Calculated properties

* Föppl-structure Li2O2: HSE06, on the structure from r²SCAN, of the electrons alone, at long wavelengths refractive index from the HSE06 hybrid functional 1.654, Δn (HSE06) 0.276
* NaSTl (Pnma): DFT (r2SCAN) modulus of rigidity 10 GPa, E-modulus 27 GPa
* Pu2C3-type C3La2: DFT (r2SCAN) magnetic moment per atom 0.00 μB/atom
* CsHgSbTe3 (Cc), temperature: 300: DFT (r2SCAN) phonon thermal conductivity along the c axis at 300 K from r2SCAN Boltzmann transport calculations 0.42 W/(m K)